Computed values

[r²SCAN+rVV10 shifted to the HSE06 gap] RbAg3ZrSe4 (space group P-43m): direct absorption at 589 nm = 0.00 per μm, efficiency of an ideal solar cell 0.5 μm thick by direct absorption = 4.3 %
[r²SCAN shifted to the HSE06 gap] MgNbIrZn (space group F-43m): direct absorption at 589 nm = 79 per μm, efficiency of an ideal solar cell 0.5 μm thick by direct absorption = 6.8 %